First-principles data

HSE06 hybrid DFT gives Ag substituting for Mg (AgMg) in tetragonal magnesium fluoride (remark: this charge state isn't settled) a shortest Ag–F separation, defect charge +1 of 2.03 Å, a distance of the Ag atom from the lattice site, charge +1 of 0.00 Å, a shortest Ag–F separation, defect charge 0 of 2.03 Å, a distance of the Ag atom from the lattice site, charge 0 of 0.01 Å, a shortest Ag–F separation, defect charge -1 of 2.22 Å and a distance of the Ag atom from the lattice site, charge -1 of 0.02 Å.

LAK ΔSCF on r²SCAN geometries predicts that an In atom (with a share of the trapped electrons; neighbours O at 2.19, 2.23, 2.25 and 2.26 Å; nearest metal Ga at 2.61 Å; 1.61 Å from the defect) at an O vacancy (charge 0; the missing O was bonded to 1 In and 2 Ga; nearest metals In at 1.6 Å, Ga at 1.7 Å, Ga at 2.2 Å, Zn at 3.4 Å and Zn at 3.5 Å) in amorphous InGaZnO_x (In/Ga/Zn molar ratio 2/1/1) (remark: not checked against measurements; a learned potential made the glass) has an indium 3d core-level binding energy minus its mean value in the film without defects of -0.07 eV.

ωB97X-D3(BJ) predicts that the oxidative addition reaction IrH(CO)3 + SiH2Cl2 → IrH(SiH2Cl)Cl(CO)3 in the gas phase has a Hirshfeld charge of Ir in the first reactant of -0.10 e, a Si–Cl bond length (reacting bond, second reactant) of 2.04 Å, a Mayer bond order (MBO) of the reactive Si–Cl bond in the second reactant of 1.18 and a Si Hirshfeld charge (reactant 2) of 0.35 e.

RPBE on rescaled r²SCAN geometries predicts that a free-standing 1.09 nm thick (110) film of Ru2Al3 [I4/mmm] (5 atomic layers) has a DOS at E_F of 0.469 states/(eV atom).